Calculated properties

| formula | space group | case | theory | remark | result |
|---|---|---|---|---|---|
| Cd$_2$Zn$_2$S$_3$Se | No. 160 | Sb dopant on a Cd site (site 1 of 2), 1 of 8 replaced | HSE | - | total magnetic moment per cell 1 μB; largest atomic spin magnetic moment 0.306 μB |
| delafossite AgInO2 | R-3m | Hg substituting for In, 1 in 7 | AM05 | doubtful | total magnetic moment per cell 0.982 μB |
| inverse Heusler Fe$_2$CoGe | - | Zr dopant on a Co site, 1 of 8 replaced | DFT-LDA | doubtful | total magnetic moment per cell 39.19 μB |
| HBiSe2O6 | Cmc21 | Mg substituting for Bi, 1 in 4 | DFT-LDA | - | total magnetic moment per cell 0.983 μB; largest atomic spin magnetic moment 0.194 μB |
| MnCO3 | P2/c | neutral Mn vacancy, 40-atom cell | GGA-PBEsol | not the ground state | total magnetic moment per cell 33 μB; largest atomic spin magnetic moment 4.286 μB |
| MgGaAlO4 | Cm | Pb substituting for Al (6-fold site), 1 in 8 | TASK | - | total magnetic moment per cell 0.995 μB; largest atomic spin magnetic moment 0.292 μB |
| CuAlSTe | No. 9 | Bi dopant on a Te site, 1 of 8 replaced | r²SCAN | - | total magnetic moment per cell 1 μB; largest atomic spin magnetic moment 0.202 μB |
| yttrium orthoaluminate perovskite | - | Ti dopant on an Al site, 1 of 8 replaced | GGA-PBEsol | - | total magnetic moment per cell 1 μB; largest atomic spin magnetic moment 0.624 μB |